DFT results

| Crystal | Space group | System | Theory | ⟨d(Mg–C)⟩ over 4 C neighbors of the defect Mg [Å] |
|---|---|---|---|---|
| 4H-SiC | P63mc | Mg on Si's site, 4H polytype, charge +1, C3v symmetry | HSE06 at r2SCAN's lattice | 2.124 |